Simulation summary

1. In₂AlBAs₄ (Amm2): hybrid DFT (HSE06) (remark: doubtful: it includes the strain energy of another functional's geometry) ΔH_f -0.15 eV atom⁻¹
2. InGa₂BAs₂P₂ (Cm): hybrid DFT (HSE06) theoretical energy gap 0.99 eV
3. Cu₂CdSiSe₃Te (Cm): CAM-B3LYP theoretical lowest direct band-gap energy E_dir 3.923 eV
4. Zr₃TaC₂N₂ (R3̄m): DFT-PBEsol lowest zone-center optical phonon frequency (negative if imaginary) 116.0 cm^-1
5. Ca₃MgPSbI₂ (Pm), using the Ca₃MgPAsI₂ cell parameters: DFT (r2SCAN) (remark: doubtful) direction-averaged optical dielectric constant 6.133, direction-averaged n(0) 2.477
6. inverse perovskite Ca₃SnO, under uniaxial strain of -3% in the [111] direction: hybrid DFT (HSE06) theoretical energy gap 0.38 eV
7. CuCd₂ (Fm3̄m): HISS V/N 20.6 A^3/atom
8. B₅N₃PAs (Imm2), P = 2 GPa: PET-OMat-S (machine-learned potential) κ_l,avg (300 K) 66.46 W m-1 K-1, isotopically pure lattice thermal conductivity κ_pure at 300 K, averaged over x, y and z 69.58 W m-1 K-1
9. PtRh₃ (P4/mmm), using the PtAu₃ cell parameters: hybrid DFT (HSE06) theoretical energy gap 0.00 eV
10. CsKPdGe₂ (P6̄m2), -1% biaxial strain parallel to (101̄0): DFT-PBEsol V/N 40.6 A^3/atom
11. cubic aluminum phosphide: AFQMC V/N 20.5 A^3/atom
12. Ti₄ZnInN₂ (P6̄m2), under uniaxial strain of -2% in the [11̄00] direction: AM05 electronic DOS in a window of about ±0.2 eV centered on the Fermi energy 0.482 states/eV per atom